Computed values

tetragonal Al8As7Sb in P-4m2
functional: GFN1-xTB (tight binding)
remark: without LO-TO splitting
top optical phonon: 358 cm-1